Calculated properties

- a-SiO₂ with an OH site density of 4.1 sites/nm², reaction OH* + PhPO3H2 → C6H6O3P* + H2O (PhPO3H2 = phenylphosphonic acid), cell footprint 1.45 nm², gas pressure set to 10 Pa: transition-state theory on HSE06-D3(BJ)//r2SCAN+rVV10 (remark: not checked against measurements; one patch of a glass that a learned potential made; the slab has a lower form) Arrhenius activation energy for product desorption into the gas phase at 250 °C 0.55 eV, log10(k_des/s⁻¹) of the gaseous product at 250 °C 10.0